First-principles data

crystal; symmetry; system; functional; remark; result
RhCo7; P-6m2; -; DFT-HSE06; -; "DOS near EF (about ±0.4 eV) 0.349 states/eV per atom; spin polarization P close to the Fermi level -47.01 %; highest spin magnetic moment among all atomic sites 2.207 Bohr magnetons"
Ca6SeTe5; C2/m; -; DFT-r2SCAN; -; enthalpy of formation -1.98 eV/atom
Hf3Ta3NbC7; P1; B substituting for C (site 4 of 7), 1 in 14; DFT-r2SCAN; -; DOS near EF (about ±0.4 eV) 0.249 states/eV per atom
MgSn2Pb2Se5; Cm; -; DFT-r2SCAN; -; volume 27.2 A^3/atom
Rh2AgSi; P4/mmm; Ge substituting for Si, 1 in 8; DFT-r2SCAN; -; "cell length a 2.882 Å; lattice constant c 6.810 Å; average bond length at the dopant site (8 nearest neighbors) 2.490 Å; relative change in volume per atom 0.562 %"
FeRh4Si2; R-3m; (0001) surface, 19.9 Å film; DFT-r2SCAN; -; workfunction 4.40 eV
palladium(II) hexafluoropalladate(IV); P321; (10-10) surface plane, d_slab = 10.9 Å; DFT-r2SCAN; -; specific surface energy 0.38 J m-2
CaAuSb; P6_3mc; (10-10) surface plane, d_slab = 8.1 Å; DFT-PBEsol; doubtful: the gap is so narrow that the bands may be crossed or inverted; calculated Eg (direct) 0.130 eV